DFT results

Calculations on La₄Ni₃Sn₄ (R3, no. 146) with r²SCAN yield a formation energy of -0.51 eV per atom. With r²SCAN, we obtain for As₃Rh₄Si (Pm, no. 6) a formation energy of -0.62 eV per atom. With r²SCAN+rVV10, we obtain for La₄SbSe₃ (I4/mmm, no. 139) a formation energy of -2.07 eV per atom. Calculations on OTi₆ (P-31c, no. 163) with r²SCAN yield a formation energy of -0.89 eV per atom. With r²SCAN, we obtain for NSbTi₃ (Cmcm, no. 63) a formation energy of -1.11 eV per atom. With r²SCAN, we obtain for CoMn₂ (I4/mmm, no. 139) a formation energy of -0.23 eV per atom. Experimentally, O2W (monoclinic, P21/c) has a formation enthalpy of -589.5 kJ/mol (298 K). With r²SCAN, we obtain for rutile O₂W (P4₂/mnm, no. 136) a formation energy of -2.01 eV per atom. With r²SCAN, we obtain for Al₂Mg₃Se₆ (R-3m, no. 166) a formation energy of -1.26 eV per atom.